| crystal | case | method | remark | valence band maximum below the vacuum level [eV] |
|---|---|---|---|---|
| WSSe | atomically thin sheet, ε_biax = +0.8% in plane | HSE06@PBE | doubtful | 5.26 |
| Nb2MoS4Se2 | atomically thin sheet | PBE | doubtful | 5.86 |
| AgBP2S6 | atomically thin sheet, ε_biax = +1.5% in plane | r2SCAN+rVV10 | - | 5.99 |
| NaBiCl4 | atomically thin sheet | PBEsol | - | 7.49 |
| PbZrBr6 | atomically thin sheet | r²SCAN | - | 7.32 |
| SnS2 | atomically thin sheet | MS2 | - | 7.03 |
| MoSe2 | atomically thin sheet | HSEsol | - | 5.83 |
| PtSSe | sheet, -3% biaxial strain in its plane | r²SCAN | - | 6.04 |
| Zr2Se3Te | atomically thin sheet | PBEsol | - | 5.74 |
| BiSb3Se2Te4 | sheet, -0.5% biaxial strain in its plane | HSE06@PBE | - | 5.24 |
| SnBiSbSe4 | atomically thin sheet | PBE+D3(BJ) | doubtful | 5.40 |
| InS | sheet | HSE06@PBE | - | 6.83 |
| MoTeSe | sheet | PBEsol | - | 5.05 |
| Mo4Se7S | atomically thin sheet | PBEsol | doubtful | 5.34 |
| MgCl2 | atomically thin sheet | PBE0@PBE | - | 9.60 |
| TiS2 | atomically thin sheet, with the lattice vectors of TiSe2 | LDA | - | 6.01 |